DFT results

r2SCAN+rVV10 gives O-substituted TiN(100) (5.6 N per nm² replaced, starting from the bare surface) (0.71 nm² cell) a back-bond scission count per cell of 0.0.
transition-state theory on r2SCAN+rVV10 gives the reaction Cl* + H* → HCl(g) (recombinative desorption) at neighbouring atoms of two dimers in one row (Si-Cl and Si-H) on otherwise H-covered Si(001)-2×1, with one C atom as the first atom's partner in its dimer (2.36 nm² cell) (remark: this method missed its lab check on barriers; a state with two lone dangling bonds may have a lower, spin-polarized form; the saddle may be that of another motion) a log₁₀ of the first-order rate constant for barrier crossing at 400 °C, in s⁻¹ of -9.2, a log₁₀ of the first-order rate constant for barrier crossing at 600 °C, in s⁻¹ of -3.6, a log₁₀ of the first-order rate constant for barrier crossing at 800 °C, in s⁻¹ of -0.1 and a log₁₀ of the first-order rate constant for barrier crossing at 1000 °C, in s⁻¹ of 2.3.
r2SCAN meta-GGA predicts that an O atom (bonded to 1 In, 1 Ga and 2 Zn; 3.83 Å from the defect) at interstitial H (charge -1; as H on metal; nearest metals Ga at 1.8 Å, In at 2.0 Å, Zn at 2.3 Å, Ga at 2.9 Å and In at 3.2 Å) in amorphous InGaZnO4 (remark: not checked against measurements; a learned potential made the glass; usually not the lowest form at this charge; includes a lasting rearrangement of the glass; without the cell's charged background, about 0.2 eV higher per unit of positive charge; with the core hole its sign may differ) has an O 1s binding energy shift without final-state effects, relative to the O average in the defect-free film of 0.51 eV and an O 1s binding energy shift in the initial-state approximation, relative to the same atom without the defect of -0.04 eV.
ωB97M-V//r2SCAN+rVV10 gives the reaction [C2F3O2]* + Ru(EtCp)2 → EtCp* + [C2F3O2]Ru(EtCp) (Ru(EtCp)2 = bis(ethylcyclopentadienyl)ruthenium) at a full inhibitor layer of CF3COOH (bound by CF3COOH + OH* → C2O2F3* + H2O; 3.4 per nm²) on amorphous SiO2 with 4.1 OH per nm² (1.45 nm² cell) (remark: not checked against measurements; one patch of a glass that a learned potential made; the slab has a lower form) an adsorbed-product state energy with respect to the isolated reactants of 2.15 eV and a ΔEr for non-interacting reactants going to non-interacting products of 2.58 eV.